Computed values

Calculations on Li₂TiTeO₆ (space group No. 34) with DFT-PBE yield a net magnetic moment of 0.00 μB per atom.
With DFT-r2SCAN, we obtain for LuNi₃B₂ (space group No. 191) a net magnetic moment of 0.00 μB per atom.